Calculated properties

Within SevenNet-0 (machine-learned potential), BaHfSb2 (No. 166) is found to have a ΔHf of -0.75 eV atom⁻¹.

Within MACE-MPA-0 (machine-learned potential), PbSi7C2Ge6 (Imm2) is found to have a ΔHf of 0.31 eV atom⁻¹.

Within LDA, Mg3BeS4 (R-3m) (remark: doubtful: it includes the strain energy of another functional's geometry) is found to have a ΔHf of -1.33 eV atom⁻¹.

Cu2CdI4 (No. 121) was studied in LDA, where its ΔHf equals -0.59 eV atom⁻¹.